At the RPBE ΔSCF on r²SCAN+rVV10 geometries level, a surface W atom (bonded to H and 10 W, and to B of the adsorbate; 0.1 Å above the adsorbate-free surface's top heavy atom; one of 2 alike) beside intact adsorbed B2H6 on bare W(110) slab (adsorbed at a surface density of 0.88 × 10¹⁴ per cm²) (remark: its lab check passed, but had no case like this; partly dissociated, with a bond stretched by over 18%; at best metastable, as a reacted form is lower) shows a W 4f7/2 core-level binding energy relative to E_F (calibrated against one experimental peak) of 31.10 eV and a XPS chemical shift of W 4f7/2 from the substrate component of -0.29 eV.